First-principles data

r²SCAN predicts that a neutral Ta-on-Al antisite defect in TaAlBa2O6 (#225) (40-atom host supercell) (remark: doubtful: the moment doesn't fit the electron count, so bands are partly filled on this k-mesh) has a computed largest gap near E_F of 3.160 eV and a computed gap between the highest occupied and lowest unoccupied levels of 0.000 eV.

rVV10 predicts that a freestanding sheet of VHfS2Te2 has a near-Fermi-level density of states (DOS, window half-width ≈ 0.4 eV) of 0.604 states/eV per atom, a spin polarization around the Fermi energy of 67.79 % and a largest local spin magnetic moment μ_spin of 1.337 μB.

HSE06 predicts that a (10-10) film of Ca2Au6Sb (about 11 Å thick (on the ordered crystal's own axes), with Ag for the outermost Au) has a computed E_gap of 0.00 eV.

PBEsol gives the (100) surface of Rh5Ge2Si (Pbam) (13.4 Å film) a surface energy of 1.87 J/m^2.

optB88-vdW predicts that the (100) face of GaRhSr (#129) (slab thickness = 4.4 Å) (remark: doubtful) has a work function Φ of 2.68 eV.

r²SCAN gives Mn substituting for Nb in TaNbC2 (P-6m2) (1 in 8) a lattice parameter a of 3.691 angstrom, a lattice parameter c of 4.416 angstrom, a mean dopant–neighbour distance over the 5 closest atoms of 2.157 angstrom and a change in cell volume per atom of -0.523 %.

PBEsol predicts that ordered TiRhAs0.25P0.75 (#215) (remark: doubtful) has a static k value of 25.3.

DD-r2SCANH gives Ba4Zn2Si4SO13 (P1) a computed largest gap near E_F of 6.777 eV and a computed gap between the highest occupied and lowest unoccupied levels of 6.777 eV.

r²SCAN predicts that a neutral Cu interstitial in SrCaPb2Te4 (P2/m) (32-atom cell) has a maximum atomic displacement in the host lattice of 0.267 angstrom.

r²SCAN predicts that the (100) face of Sn4Au4Cu3In (#12) (slab thickness = 19.9 Å) has a near-Fermi-level density of states (DOS, window half-width ≈ 0.2 eV) of 0.315 states/eV per atom.

HSE06 predicts that Zn2Ni6C (#123) (remark: doubtful: the average over energy may be far from the value at the Fermi level itself, and can even change the other way) has a near-Fermi-level density of states (DOS, window half-width ≈ 0.4 eV) of 0.257 states/eV per atom.

HSE06 predicts that a neutral Mg vacancy in Mg2Y3CrS8 (R-3m) (28-atom cell) has a computed largest gap near E_F of 1.238 eV, a computed gap between the highest occupied and lowest unoccupied levels of 0.000 eV, a total magnetic moment per cell of 4 μB and a largest local spin magnetic moment μ_spin of 3.062 μB.